Task: estimate the MS-PBEl result for the (100) surface of Pd2SeS3 (P21) (5.8 Å film).
Answer: conduction band minimum below the vacuum level 4.4 eV

Q: What does r2SCAN meta-GGA give for the (111) surface of cubic diamond (carbon) (4.1 Å layer with hydrogen surface passivation)?
A: The conduction band minimum below the vacuum level is 0.7 eV.